{"compound": "N on O's site near the interface of SiO2 on the polar faces of 4H-SiC", "system": "0.9 Å into the amorphous SiO2 from interface 1, the Si face, (0001), of 4H-SiC against SiO2, at a site bonded to 2 Si", "method": "HSE06", "remark": "one site in one model; this method missed its lab check", "fixed-geometry 0 → -1 level above the valence-band edge of 4H-SiC [eV]": 1.89, "E(q = -1, geometry of q = 0) − E(q = -1, relaxed geometry) [eV]": 0.79, "fixed-geometry -1 → 0 level above the valence-band edge of 4H-SiC [eV]": 0.39, "E(q = 0, geometry of q = -1) − E(q = 0, relaxed geometry) [eV]": 0.72, "configuration-coordinate difference ΔQ between the 0 and -1 charge states [amu^½ Å]": 1.5}